Compound, Case, Method, Remark, Result
reaction Cu(CH3N(CH3)CH2CH(CH2)O)* → Cu* + CH3N(CH3)CH2CH(CH2)O* on Al-terminated θ-CuAl2(001), -, harmonic transition-state theory on rev-vdW-DF2, this method missed its lab check on barriers; the surface itself rearranges, "log10(k_rev/s⁻¹) at 300 °C, per site at unit coverages 7.2"
the reaction Ti(Cp)* → Ti* + (Cp)* on Si-terminated C54-TiSi2(111), -, harmonic transition-state theory on RPBE//rev-vdW-DF2, the surface itself rearranges, "log10(k_rev/s⁻¹) at 300 °C, per site at unit coverages 10.3"
elementary step Mo(C2H4)I3* + * → MoI3* + C2H4* on Mo(110), -, harmonic transition-state theory on optB88-vdW//rev-vdW-DF2, "the same calculation in rev-vdW-DF2 missed its lab check on barriers; a bond is so stretched that an adsorbate may be little more than its pieces; the barrier may be far too high, as the path may not begin at the reactant's lowest pose; only an estimate, as no saddle converged", "log10(k_rev/s⁻¹) at 300 °C, per site at unit coverages 5.2"
the reaction Co(CH3NC(CH3)NCH2)* → Co* + CH3NC(CH3)NCH2* on Al/Co-terminated CoAl(110), -, harmonic transition-state theory on RPBE//rev-vdW-DF2, may include the slab's own magnetism; the program warned about an electronic state, "log10(k_rev/s⁻¹) at 300 °C, per site at unit coverages 8.4"
reaction Mo(CH3C(CH2)(CH3)N)* → Mo* + CH3C(CH2)(CH3)N* on Si-terminated tetragonal MoSi2(112), -, harmonic transition-state theory on r2SCAN+rVV10//rev-vdW-DF2, "the same calculation in rev-vdW-DF2 missed its lab check on barriers; the surface itself rearranges; no saddle, and the path may rise further", "log10(k_rev/s⁻¹) at 300 °C, per site at unit coverages 5.6"
SiCl2I2* dissociation to SiClI2* + Cl* over Si-terminated TiSi(210) (lattice constants b < c < a), -, harmonic transition-state theory on RPBE//rev-vdW-DF2, it probably has a faster way to split; no saddle was found on the path, "log10(k_rev/s⁻¹) at 300 °C, per site at unit coverages 4.0; log10 of the reactive sticking probability at 300 °C -0.7"
SiI3N(C(CH3)(NCH(CH3)2))(CH(CH3)2)* → iPr-amd* + SiI3* on the Co/Si-terminated CoSi(100) surface, "iPr-amd: N,N'-diisopropylacetamidinate", harmonic transition-state theory on r2SCAN+rVV10//rev-vdW-DF2, "the same calculation in rev-vdW-DF2 missed its lab check on barriers; only an estimate, as no saddle converged; the slab's lower magnetic state isn't used", "log10(k_rev/s⁻¹) at 300 °C, per site at unit coverages -18.4; log10 of the reactive sticking probability at 300 °C -0.1"
surface dissociation step SiCl2CH2CHCH2* + * → SiClCH2CHCH2* + Cl* on Ni/Si-terminated NiSi(111), -, harmonic transition-state theory on optB88-vdW//rev-vdW-DF2, the same calculation in rev-vdW-DF2 missed its lab check on barriers; the surface itself rearranges, "log10(k_rev/s⁻¹) at 300 °C, per site at unit coverages 7.0"
the reaction CH3C* → CH3* + C* on Si-terminated HfSi(210) (axes b < c < a), -, harmonic transition-state theory on RPBE//rev-vdW-DF2, the surface itself rearranges, "log10(k_rev/s⁻¹) at 300 °C, per site at unit coverages 8.6"
reaction O2* → 2 O* on Ru(0001) precovered with 2.9 tmm per nm², "1.02 nm² cell, tmm: trimethylenemethane", harmonic transition-state theory on RPBE//rev-vdW-DF2, "no saddle, as the path falls straight to the products", "log10(k_rev/s⁻¹) at 300 °C, per site at unit coverages -16.1"
bond scission of adsorbed IrH(CO)4 that gives Ir(CO)4* and H* on iridium (111), -, harmonic transition-state theory on RPBE//rev-vdW-DF2, "a ligand is bound by another atom than usual; it probably has a faster way to split; only an estimate, as no saddle converged; a reactant or product has no intact minimum", "log10(k_rev/s⁻¹) at 300 °C, per site at unit coverages 10.6"
"SiI4* -> SiI3* + I* on IrSi(011) with Si termination, in the b < a < c setting", -, harmonic transition-state theory on RPBE//rev-vdW-DF2, it probably has a faster way to split; an earlier saddle may be higher; a reactant or product has no intact minimum, "log10(k_rev/s⁻¹) at 300 °C, per site at unit coverages 1.3"
N(CH3)2 ligand loss from Mo(N(CH3)2)(NH)* to give Mo(NH)* and N(CH3)2* on the Mo/N-terminated β-Mo2N(001) surface, -, harmonic transition-state theory on RPBE//rev-vdW-DF2, the program warned about an electronic state, "log10(k_rev/s⁻¹) at 300 °C, per site at unit coverages 6.8"
surface step Al(CH3)3* + TaCl5* → Al(CH3)3Cl* + TaCl4* on the aluminum-terminated (110) face of Al3Ta, -, harmonic transition-state theory on optB88-vdW//rev-vdW-DF2, the same calculation in rev-vdW-DF2 missed its lab check on barriers; the program warned about an electronic state; further bonds break past the saddle, "log10(k_rev/s⁻¹) at 300 °C, per site at unit coverages -0.7"
the reaction BC* → B* + C* on Ru/Si-terminated CsCl-type RuSi(110), -, harmonic transition-state theory on optB88-vdW//rev-vdW-DF2, the same calculation in rev-vdW-DF2 missed its lab check on barriers, "log10(k_rev/s⁻¹) at 300 °C, per site at unit coverages 7.7"
reaction Sc(CH3CH(CH2)CH3)Cp2* → ScCp2* + CH3CH(CH2)CH3* on Al/Sc-terminated Al3Sc(111), -, harmonic transition-state theory on rev-vdW-DF2, this method missed its lab check on barriers, "log10(k_rev/s⁻¹) at 300 °C, per site at unit coverages 5.3"
the reaction Ti(C6H6)2* → Ti(cyclo[CCHCHCHCHCH])(C6H6)* + H* on Al-terminated Al3Ti(110), -, harmonic transition-state theory on RPBE//rev-vdW-DF2, "the barrier may be too low, as DFT didn't follow the whole path", "log10(k_rev/s⁻¹) at 300 °C, per site at unit coverages 5.8; log10 of the reactive sticking probability at 300 °C -12.9"
the reaction SiCl3OC(CH3)(CHC(CH3)(O))* → acac* + SiCl3* on Si-terminated PtSi(011) (axes b < a < c), acac: acetylacetonate, harmonic transition-state theory on r2SCAN+rVV10//rev-vdW-DF2, "the same calculation in rev-vdW-DF2 missed its lab check on barriers; only an estimate, as no saddle converged", "log10(k_rev/s⁻¹) at 300 °C, per site at unit coverages -1.9; log10 of the reactive sticking probability at 300 °C 0.0"
surface reaction N(CH3)2* + N2H4* ⟶ HN(CH3)2* + NH2NH* on the Hf/N-terminated HfN(100) slab, -, harmonic transition-state theory on rev-vdW-DF2, this method missed its lab check on barriers; the program warned about an electronic state; a lower minimum than the products' lies just after the saddle, "log10(k_rev/s⁻¹) at 300 °C, per site at unit coverages 11.4"
"HCHO* dissociation into HCO* + H* on ScSi(010) (Sc/Si termination, c < a < b setting)", -, harmonic transition-state theory on optB88-vdW//rev-vdW-DF2, the same calculation in rev-vdW-DF2 missed its lab check on barriers; the program warned about an electronic state, "log10(k_rev/s⁻¹) at 300 °C, per site at unit coverages 6.0"
reaction SiH4* + Cl* → SiH3* + HCl* on Si-terminated CoSi2(111), -, harmonic transition-state theory on optB88-vdW//rev-vdW-DF2, "the same calculation in rev-vdW-DF2 missed its lab check on barriers; only an estimate, as no saddle converged", "log10(k_rev/s⁻¹) at 300 °C, per site at unit coverages 9.1"
elementary step TaH* + H* → Ta* + H2* on TaSi2(10-12) with Si termination, -, harmonic transition-state theory on RPBE//rev-vdW-DF2, -, "log10(k_rev/s⁻¹) at 300 °C, per site at unit coverages 5.7"
surface step NbI5* + SiH3* → NbI4* + SiH3I* on the silicon-terminated (10-12) face of NbSi2, -, harmonic transition-state theory on optB88-vdW//rev-vdW-DF2, "the same calculation in rev-vdW-DF2 missed its lab check on barriers; the surface itself rearranges; only an estimate, as no saddle converged", "log10(k_rev/s⁻¹) at 300 °C, per site at unit coverages 3.2"
conversion of Al(N(CH3)2)2* and Ti(CH3)Cl3* to Al(N(CH3)2)2Cl* and Ti(CH3)Cl2* on aluminum-terminated γ-TiAl(110), -, harmonic transition-state theory on rev-vdW-DF2, "this method missed its lab check on barriers; close to its periodic image, so may depend on the cell's size", "log10(k_rev/s⁻¹) at 300 °C, per site at unit coverages 9.8"